First-principles data

monoclinic hafnium oxide (P21/c, monoclinic), substitutional Te impurity at the O site, on O bonded to 3 Hf at 2.08 Å on average, magnetization 1 μB per cell at charge +1 and 0 μB per cell at charge 0
functional: DFT (r2SCAN)
remark: it has rearranged away from the named sites; one charge is never the lowest (negative U); the host also self-traps holes; such energies were too low in their lab check
vertical emission energy for radiative capture of a hole by the defect in charge state 0: 1.10 eV
vertical photoionization energy for hole emission from charge state +1: 3.03 eV